| Crystal | Symmetry | System | Functional | Remark | Hole mass (harmonic mean over directions) [m_e] |
|---|---|---|---|---|---|
| Sr2BiNbO6 | Pmm2 | at 4 GPa | DFT (PBEsol) | doubtful | 1.212 |